DFT results

formula & system & theory & remark & result \\
\hline
antipolar orthorhombic ZrO₂ (space group Pbca) with substitutional tantalum at 12.5% of cation sites and charge-compensating vacancies at 3.12% of cation sites & stress-free, one quasi-random Zr27Ta4O64 cell & HSE06 on r2SCAN+rVV10 geometries & not checked against measurements & calculated band gap (counting any defect levels) 5.00 eV \\
antipolar Pbca phase of HfO₂ with 6.25% of the cations replaced by Al, another 6.25% by Y and 3.12% of the O atoms removed for charge compensation & stress-free, one quasi-random Hf28Al2Y2O62 cell & DFT (LDA) & not checked against measurements & calculated band gap (counting any defect levels) 4.04 eV \\
wurtzite Al₀.₆₇Sc₀.₃₃N alloyed with Ca at 4.17% of the metal sites and O at 4.17% of the non-metal sites & stress-free, one quasi-random Al30Sc16Ca2N46O2 cell, lowest unconstrained path found for polarization reversal in 48 formula units & HSE06 on r2SCAN+rVV10 geometries & - & calculated band gap (at the transition state) 3.52 eV \\
rutile TiO₂ with 2 Ti replaced by Al and 1 oxygen vacancy in a supercell of 16 formula units & lowest arrangement found, (100) film at -1% biaxial strain, space group Cm & HSE06 on r2SCAN+rVV10 geometries & not checked against measurements; the rutile cell can't hold a distortion that may lower it & calculated band gap 3.53 eV \\